Simulation summary

a-SiO2 with an OH site density of 4.1 sites/nm², tetrakis(tert-butoxo)hafnium adsorbed on a full inhibitor layer of acetic acid (bound by AcOH + OH* → C2H3O2* + H2O; 3.4 per nm²), 1.45 nm² surface unit cell, gas-phase pressure of 10 Pa; transition-state theory on rev-vdW-DF2//r2SCAN+rVV10 (remark: not checked against measurements; one patch of a glass that a learned potential made; the slab has a lower form; with estimated vibrations); log₁₀ of the equilibrium fractional surface coverage of the undissociated molecule at 250 °C, reactions excluded: -9.7